Computed values

Crystal & Symmetry & Functional & Remark & Energy of mixing from NiCu3Al and NiAg3Al in the R3m structure [meV/atom] \\
\hline
Al2Ag3Cu3Ni2 & Pm, #6 & DFT (LDA) & doubtful: it includes the strain energy of another functional's geometry & 27.30 \\